DFT results

Q: What does r2SCAN+U give for Ni2Se3O8 in C2/c?
A: The CBM effective mass is 2.00 m_e.

Q: What does DFT-r2SCAN give for La$_5$MgAl$_3$ in #193?
A: The Im ε$_{inter}$ at ħω = 3 eV is 8.0 and the Im ε$_{inter}$ at ħω = 5 eV is 6.5.

Task: estimate the DFT-r2SCAN result for Ce$_2$ThO$_6$ in #71.
Answer: mean Ce Bader volume 15.1 Å³, mean Th Bader volume 16.9 Å³ and mean O Bader volume 12.9 Å³

Q: What does DFT-r2SCAN give for MnGa$_2$ in #123?
A: The mean net atomic charge of Mn from Bader analysis is 0.14 e and the mean net atomic charge of Ga from Bader analysis is -0.07 e.

Q: What does DFT-r2SCAN give for TiCoNiSn in #216?
A: The Im ε$_{inter}$ at ħω = 3 eV is 21 and the Im ε$_{inter}$ at ħω = 5 eV is 8.8.

Q: What does DFT-HSE06 give for Rb$_2$GdInO$_4$ in #164?
A: The calculated E$_g$ (direct) is 3.50 eV.

Task: estimate the DFT-r2SCAN result for Ti$_8$ON$_7$ in #225.
Answer: G-modulus 186 GPa, Young's modulus 458 GPa, transverse contraction ratio 0.23, crystal density 5.41 g/cm3, bulk modulus of elasticity 284 GPa and A^U 0.10

Task: estimate the DFT-r2SCAN result for Ir$_5$ZnGa$_4$ in #123.
Answer: stiffness coefficient c$_{11}$ 378 GPa, stiffness coefficient c$_{12}$ 180 GPa, stiffness coefficient c$_{13}$ 178 GPa, stiffness coefficient c$_{33}$ 374 GPa, stiffness coefficient c$_{44}$ 90.6 GPa and stiffness coefficient c$_{66}$ 98.0 GPa

Task: estimate the DFT-r2SCAN result for Ti$_4$CuInC$_2$ in #187.
Answer: In quadrupolar coupling magnitude 426 MHz, maximum indium nuclear quadrupole resonance (NQR) frequency 71.0 MHz, carbon electric field gradient (V$_{zz}$) 0.20 ×10²¹ V/m² and EFG asymmetry parameter η at the C site 0.00

Task: estimate the r2SCAN+rVV10 result for FrRb3I4 in Cmmm.
Answer: energy offset between the first and second valence bands 0.00 eV

Task: estimate the DFT-r2SCAN result for Ti$_3$MoRh$_2$ in #123.
Answer: electronic DOS at the Fermi energy 0.62 per eV per atom

Q: What does r2SCAN + SOC give for C$_{17}$H$_{15}$NO$_3$ in #2?
A: The electronic band gap at the r2SCAN+SOC level is 2.46 eV.